Calculations on alpha-WCl6 (+2.25% shear strain between [1-100] and [11-20]) with r2SCAN+D3(BJ) yield an E(ε) − E(0) of 0.312 meV per atom and a tangential stress of 0.171 GPa.

Calculations on ordered K0.5Na0.5AlGe [P4mm] (at 4 GPa) with r²SCAN yield a lowest optical-branch frequency at the BZ center (negative for an imaginary mode) of 81.83 cm⁻¹.

With PBEsol, we obtain for PtCoAl [P63/mmc] an atomic volume of 12.8 Å3/atom.

Calculations on Gd2Rh3Al [R-3m] (at 7.5 GPa) with rVV10+U yield a calculated band-gap energy of 0.00 eV.

Calculations on PtAg2Au2 [Cm] with HSEsol yield an average DOS within approximately ±0.2 eV of the Fermi level of 0.247 states/eV per atom.

Calculations on ordered MgSn0.75Ge0.25As2 [P1] (+2% uniaxial strain along [001], other dimensions held) with mBEEF yield a me* of 0.10 m_0.

Calculations on MgIrRuMnC [Pmmm] with PBEsol (remark: not the ground state) yield a polycrystalline longitudinal elastic wave velocity vl of 5.976 km s⁻¹, a transverse elastic wave velocity in the polycrystal of 3.450 km s⁻¹ and a ΘD (elastic) of 490.6 K.

With v2-sregTM, we obtain for InBi2Te4 [R-3m] (R-3m order with 40% unlike pairs) an average DOS within approximately ±0.4 eV of the Fermi level of 0.325 states/eV per atom.

Calculations on MoPt3 [Pmmm] with r²SCAN yield a polycrystalline longitudinal elastic wave velocity vl of 4.979 km s⁻¹, a transverse elastic wave velocity in the polycrystal of 2.661 km s⁻¹ and a ΘD (elastic) of 357.4 K.

Calculations on NaAlSiSe4 [I-4] (on the lattice of NaAlSiS4) with PBEsol yield a calculated minimum direct band gap of 2.795 eV.

Calculations on CuAuSn [I4/mmm] (+2.4% uniaxial strain along [100]) with PBEsol yield an atomic volume of 17.9 Å3/atom.

Calculations on BaPbIrGe2 [I4mm] with r²SCAN yield a ΔHf of -0.47 eV/atom.